First-principles data

Compound  Case  Theory  Remark  Result
AlH3(N(CH3)3) adsorbed on Al/Ni-terminated NiAl(110) precovered with 3.7 (Cp) per nm²  1.64 nm² cell  rev-vdW-DF2  -  adsorbate net charge from Bader charge analysis 0.07 e; adsorption-induced work function change -0.73 eV; highest harmonic wavenumber of the adsorbate 3056 cm⁻¹
SiCl$_{4}$ adsorption on the bare tetragonal-phase SrTiO$_{3}$(001) slab, SrO termination  coverage 0.83 per nm², intact  r²SCAN+rVV10  the real surface's reconstruction is left out; a bond of the surface opens  Q$_{Bader}$(adsorbate), net -0.10 e; shift in the local vacuum level above the surface upon adsorption 1.89 eV
CH$_{3}$CH$_{2}$CH adsorbed on the Ir(211) surface  -  rev-vdW-DF2  -  adsorbate net charge from Bader charge analysis -0.16 e; change in work function due to adsorption of one adsorbate per 1.09 nm² -0.34 eV; highest harmonic wavenumber of the adsorbate 3007 cm⁻¹
SiH$_{3}$(ads) on Si-precovered Rh(111) with an Si areal density of 9.9 × 10^14 cm⁻²  1.01 nm² cell  rev-vdW-DF2  -  adsorbate net charge from Bader charge analysis 0.22 e; adsorption-induced work function change -0.25 eV; highest harmonic wavenumber of the adsorbate 2166 cm⁻¹
CHNH adsorbed on Pt(111)  -  rev-vdW-DF2  -  adsorbate net charge from Bader charge analysis 0.00 e; change in work function due to adsorption of one adsorbate per 1.29 nm² -0.79 eV; highest harmonic wavenumber of the adsorbate 3395 cm⁻¹
W(C$_{2}$H$_{5}$)Cl$_{4}$ adsorbed on the W(110) surface  -  rev-vdW-DF2  some starts fell apart, so it may be short-lived  adsorbate net charge from Bader charge analysis -1.34 e; change in work function due to adsorption of one adsorbate per 1.14 nm² -0.11 eV; highest harmonic wavenumber of the adsorbate 2998 cm⁻¹
Ru(EtCp)2 adsorbed on bare β-Mo2N(001)  coverage 0.69 per nm², intact  r²SCAN+rVV10  partly dissociated, with a bond stretched by over 18%; the surface is metastable, as it has a lower form  Q$_{Bader}$(adsorbate), net -1.01 e; work function change upon adsorption -0.66 eV
MoH((CH3)3CN)2Cl adsorbed on Mo(110)  -  rev-vdW-DF2  a ligand is bound by another atom than usual  adsorbate net charge from Bader charge analysis -2.21 e; change in work function due to adsorption of one adsorbate per 1.75 nm² -1.00 eV; highest harmonic wavenumber of the adsorbate 3009 cm⁻¹
Ti(NEtMe)4 adsorbed on α-cristobalite SiO2(101) with 4.9 single silanols per nm²  coverage 0.61 per nm², intact  r²SCAN+rVV10  at best metastable, as a reacted form is lower in r2SCAN+rVV10  Q$_{Bader}$(adsorbate), net 0.16 e; shift in the local vacuum level above the surface upon adsorption -1.02 eV
OH adspecies on the Si termination of NiSi$_{2}$(111)  -  rev-vdW-DF2  -  adsorbate net charge from Bader charge analysis -0.80 e; change in work function due to adsorption of one adsorbate per 1.15 nm² -0.05 eV; highest harmonic wavenumber of the adsorbate 3674 cm⁻¹
RuO adsorbed on the Ru(0001) surface precovered with 3.9 × 10^14 CO/cm²  1.02 nm² cell  rev-vdW-DF2  -  adsorbate net charge from Bader charge analysis -0.30 e; adsorption-induced work function change -0.29 eV; highest harmonic wavenumber of the adsorbate 528 cm⁻¹
MgCp2 adsorbed on bare AlN(10-10)  coverage 1.08 per nm², intact  r²SCAN+rVV10  partly dissociated, with a bond stretched by over 18%  Q$_{Bader}$(adsorbate), net -0.05 e; shift in the local vacuum level above the surface upon adsorption -0.90 eV
CH$_{2}$C(CH$_{2}$)NC(CH$_{3}$)NCCH$_{2}$ on Ni-terminated delta-Ni$_{2}$Si(100) (axes b < a < c)  -  rev-vdW-DF2  -  adsorbate net charge from Bader charge analysis -1.23 e; change in work function due to adsorption of one adsorbate per 1.05 nm² -0.95 eV; highest harmonic wavenumber of the adsorbate 3115 cm⁻¹
SiH adsorbed on the Cu(111) surface  -  rev-vdW-DF2  -  adsorbate net charge from Bader charge analysis 0.27 e; change in work function due to adsorption of one adsorbate per 0.9 nm² -0.14 eV; highest harmonic wavenumber of the adsorbate 2086 cm⁻¹
Ti(CH$_{3}$NCH$_{2}$) on the Si-terminated C49-TiSi$_{2}$(021) surface (a < c < b)  -  rev-vdW-DF2  -  adsorbate net charge from Bader charge analysis 0.23 e; change in work function due to adsorption of one adsorbate per 1.36 nm² -0.51 eV; highest harmonic wavenumber of the adsorbate 2956 cm⁻¹
RuCp2 adsorbed on hydroxylated monoclinic HfO2(001), with 7.6 bridging OH per nm²  coverage 0.95 per nm², intact  r²SCAN+rVV10  -  Q$_{Bader}$(adsorbate), net 0.03 e; shift in the local vacuum level above the surface upon adsorption -0.46 eV